First-principles data

r²SCAN+rVV10 gives tetrakis(ethylmethylamido)hafnium adsorbed on bare noncrystalline HfO<sub>2</sub> (1.19 nm² surface unit cell) (remark: crowded by its periodic images; one patch of a glass that a learned potential made; the adsorbed molecule has a nearly broken bond) a shortest N–Hf distance between the molecule and the surface (N in the molecule, Hf in the surface) of 2.17 Å, a shortest Hf–O distance between the molecule and the surface (Hf in the molecule, O in the surface) of 2.19 Å, a relative lengthening of the molecule's most elongated Hf-N bond upon adsorption of 22 % and a net molecular charge in the adsorbed state (Bader partitioning) of 0.12 e.